titanium disilicide (space group Fddd, orthorhombic), Ca dopant on a Ti site (Ca_Ti), chemical potentials bounded by the elemental phases or spontaneous vacancy formation, competing compounds not considered by DFT (r2SCAN) (remark: not checked against measurements) => dissolution energy of Ca from bulk Ca (Ti-rich) 3.76 eV, dissolution energy of Ca from bulk Ca (Si-rich) 2.17 eV
IrSi (space group Pnma), K on Ir's site, rich limits set by the pure elements or spontaneous vacancies, ignoring other compounds by DFT (r2SCAN) (remark: not checked against measurements) => dissolution energy of K from bulk K (Ir-rich) 5.56 eV, dissolution energy of K from bulk K (Si-rich) 4.09 eV
platinum dialuminide (space group Fm-3m, cubic), Sn dopant on a Pt site (Sn_Pt) by DFT (r2SCAN) (remark: not checked against measurements) => heat of solution of tin (references: bulk Sn and bulk Pt) 2.83 eV
interstitial Co in amorphous Al2SiO5, -1 charge state, Fermi level at the middle of the gap, averaged over supercells using the most stable site in each by r2SCAN+rVV10 on r2SCAN geometries (remark: not checked against measurements; a learned potential made the glass) => incorporation energy with respect to bulk Co 3.69 eV, solution energy relative to a free Co atom -1.20 eV
interstitial V in amorphous Cu50Ta50, initially placed in the largest voids and relaxed, averaged over sites by RPBE on r2SCAN geometries (remark: not checked against measurements; a learned potential made the glass) => incorporation energy with respect to bulk V 0.85 eV, solution energy at the transition state of the lowest-barrier hop (bulk V reference) 1.85 eV
dimolybdenum carbide (space group Pbcn, orthorhombic), Rh at an interstitial site (Rh_i) by PBEsol on r2SCAN geometries (remark: not checked against measurements) => heat of solution of Rh from bulk rhodium 4.99 eV
interstitial Co in amorphous TiSi2O6, +1 charge state, Fermi level at the middle of the gap, averaged over supercells using the most stable site in each by DFT (r2SCAN) (remark: not checked against measurements; a learned potential made the glass; charge or spin leaves the guest in some cells; the glass settled further in some cells) => incorporation energy with respect to bulk Co 0.55 eV, solution energy relative to a free Co atom -4.08 eV
isolated Mo atom dissolved in low-density a-SiO2, +2 charge state, Fermi level at the middle of the gap, averaged over supercells using the most stable site in each by HSE06 on r2SCAN geometries (remark: not checked against measurements; the glass is a bond-switching model) => solution energy relative to a free Mo atom -0.86 eV
WSi2 (space group I4/mmm), C trapped at a vacancy of Si, C next to 1 Si and 4 W, including the vacancy's formation, C taken from diamond, removed Si referred to the pure element by PBEsol on rescaled r2SCAN geometries (remark: not checked against measurements; vacancy energies converge slowly with the cell's size in this crystal) => solution energy E_sol excluding zero-point energy 3.80 eV
Nb4N3 (space group I4/mmm, tetragonal), Ir at an interstitial site (Ir_i) by DFT (r2SCAN) (remark: not checked against measurements) => heat of solution of Ir from bulk iridium 4.57 eV
MoC (space group P-6m2), Os on C's site, rich limits set by the pure elements or spontaneous vacancies, ignoring other compounds by PBEsol on r2SCAN geometries (remark: not checked against measurements) => dissolution energy of Os from bulk Os (Mo-rich) 7.15 eV, dissolution energy of Os from bulk Os (C-rich) 7.60 eV
amorphous WO3, one He atom, at one cell's lowest site, centred 3.01 Å from the nearest atom of the undisturbed glass, closest contact He to O 3.02 Å by r2SCAN on r2SCAN+rVV10 geometries (remark: not checked against measurements; a learned potential made the glass; its cells are open ones, with large voids) => insertion energy (from the gas phase, negative when bound) 0.00 eV
an extra Co atom in organosilicate glass (SiCOH) with one methyl group to three Si, charge -1, Fermi level at mid-gap, mean over cells' lowest sites by r2SCAN+rVV10 on r2SCAN geometries (remark: not checked against measurements; the glass is a bond-switching model) => incorporation energy with respect to bulk Co 5.23 eV, solution energy relative to a free Co atom 0.34 eV
titanium monosilicide (space group Pnma, orthorhombic), Os at an interstitial site (Os_i) by PBEsol on r2SCAN geometries (remark: not checked against measurements) => heat of solution of Os from bulk osmium 4.34 eV
molybdenum mononitride (space group Pnma, orthorhombic), In dopant on a Mo site (In_Mo) by PBEsol on r2SCAN geometries (remark: not checked against measurements; the perfect host can distort, which makes this less sure) => heat of solution of indium (references: bulk In and bulk Mo) 3.44 eV
NbN (space group P-6m2), Mn on N's site, rich limits set by the pure elements or spontaneous vacancies, ignoring other compounds by DFT (r2SCAN) (remark: not checked against measurements) => dissolution energy of Mn from bulk Mn (Nb-rich) 5.06 eV, dissolution energy of Mn from bulk Mn (N-rich) 7.72 eV
an extra W atom in amorphous Al3O3N, charge +3, Fermi level at mid-gap, mean over cells' lowest sites by PBEsol on r2SCAN geometries (remark: not checked against measurements; a learned potential made the glass) => incorporation energy with respect to bulk W 3.84 eV, solution energy relative to a free W atom -5.31 eV
tantalum disilicide (space group P6222, hexagonal), Sn dopant on a Si site (Sn_Si), chemical potentials bounded by the elemental phases or spontaneous vacancy formation, competing compounds not considered by PBEsol on r2SCAN geometries (remark: not checked against measurements) => dissolution energy of Sn from bulk Sn (Ta-rich) 0.93 eV, dissolution energy of Sn from bulk Sn (Si-rich) 1.80 eV
vitreous Y2Si2O7, one N2 molecule, lowest-energy solute site in one amorphous cell, centred 2.34 Å from the nearest atom of the solute-free host, minimum solute–host separation r(N–O) = 2.45 Å by r2SCAN+rVV10 (remark: not checked against measurements; a learned potential made the glass) => insertion energy (from the gas phase, negative when bound) 0.48 eV, vibrational zero-point contribution to the solution energy E_sol 0.07 eV
trimolybdenum silicide (space group Pm-3n, cubic), vanadium at an interstitial site by PBEsol on r2SCAN geometries (remark: not checked against measurements) => heat of solution of V from bulk vanadium 6.21 eV
titanium silicon carbide (space group P63/mmc, hexagonal), In dopant on a C site (In_C) by optB86b-vdW on r2SCAN geometries (remark: not checked against measurements) => dissolution energy of In with bulk In and diamond as reference states 7.40 eV
MoP (space group P-6m2), La on Mo's site by RPBE on r2SCAN geometries (remark: not checked against measurements) => heat of solution of lanthanum (references: bulk La and bulk Mo) 2.59 eV
tantalum nitride (space group P-6m2, hexagonal), Re dopant on a Ta site (Re_Ta), chemical potentials bounded by the elemental phases or spontaneous vacancy formation, competing compounds not considered by DFT (r2SCAN) (remark: not checked against measurements) => dissolution energy of Re from bulk Re (Ta-rich) 3.46 eV, dissolution energy of Re from bulk Re (N-rich) 0.81 eV
interstitial Nb in amorphous Ta4N, initially placed in the largest voids and relaxed, averaged over sites by RPBE on r2SCAN geometries (remark: not checked against measurements; a learned potential made the glass) => incorporation energy with respect to bulk Nb 0.14 eV
zirconium disilicide (space group Cmcm, orthorhombic), Fe dopant on a Zr site (Fe_Zr) by PBEsol on r2SCAN geometries (remark: not checked against measurements; may not be converged with the cell's size) => heat of solution of iron (references: bulk Fe and bulk Zr) 3.29 eV
aluminum (space group Fm-3m, cubic), S at an interstitial site (S_i), energetically favored site, sulfur surrounded by 4 Al, supplied by H2S decomposition giving off H2 by PBEsol on rescaled r2SCAN geometries (remark: not checked against measurements) => solution energy E_sol excluding zero-point energy 1.78 eV, ΔE_sol (with r2SCAN ZPE correction) 1.71 eV
an extra K atom in amorphous Y2Si2O7, charge +1, Fermi level at mid-gap, mean over cells' lowest sites by r2SCAN+rVV10 on r2SCAN geometries (remark: not checked against measurements; a learned potential made the glass; the glass settled further in some cells) => incorporation energy with respect to bulk K -2.30 eV, solution energy relative to a free K atom -3.22 eV
niobium diboride (space group P6/mmm, hexagonal), Os dopant on a Nb site (Os_Nb) by RPBE on r2SCAN geometries (remark: not checked against measurements) => heat of solution of osmium (references: bulk Os and bulk Nb) 3.44 eV
interstitial Co in amorphous Si4O5N2, -1 charge state, Fermi level at the middle of the gap, averaged over supercells using the most stable site in each by PBEsol on r2SCAN geometries (remark: not checked against measurements; a learned potential made the glass) => incorporation energy with respect to bulk Co 3.60 eV, solution energy relative to a free Co atom -2.22 eV
Ti2AlC (space group P63/mmc, hexagonal), Sn dopant on a Ti site (Sn_Ti) by DFT (r2SCAN) (remark: not checked against measurements) => heat of solution of tin (references: bulk Sn and bulk Ti) 3.53 eV
titanium diboride (space group P6/mmm, hexagonal), Ge dopant on a Ti site (Ge_Ti), chemical potentials bounded by the elemental phases or spontaneous vacancy formation, competing compounds not considered by optB86b-vdW on r2SCAN geometries (remark: not checked against measurements; may not be converged with the cell's size) => dissolution energy of Ge from bulk Ge (Ti-rich) 7.10 eV, dissolution energy of Ge from bulk Ge (B-rich) 3.81 eV
interstitial Mo in amorphous Y2Si2O7, +1 charge state, Fermi level at the middle of the gap, averaged over supercells using the most stable site in each by r2SCAN+rVV10 on r2SCAN geometries (remark: not checked against measurements; a learned potential made the glass) => incorporation energy with respect to bulk Mo 2.71 eV, solution energy relative to a free Mo atom -3.28 eV